DFT results

At the HSE level, CuS$_2$ [Pnnm] shows a computed bandgap of 0.0 eV. In the lab, CuS2 (pyrite, Pa-3) shows a band gap of 0 eV (a metal, no gap).

At the r²SCAN level, Sr$_2$Mg$_5$Ga$_3$ [Cmc2$_1$] shows a computed bandgap of 0.0 eV.

At the HSE level, AgAuIn$_2$S$_4$ [I-42m] shows a computed bandgap of 0.8 eV.

According to HSE, C18H18N8Pd [P-1] has a computed bandgap of 3.3 eV.

At the HSE level, CeAs$_2$O$_6$F$_2$ [P-3m1] shows a computed bandgap of 3.6 eV.

At the HSE level, Tl2MnI2Br4 [C2/m] shows a computed bandgap of 0.4 eV.

At the HSE level, SrAlTcO$_5$ [C2/c] shows a computed bandgap of 1.3 eV.

According to HSE, Ba$_2$CdSi$_2$O$_7$ [P-42$_1$m] has a computed bandgap of 5.0 eV.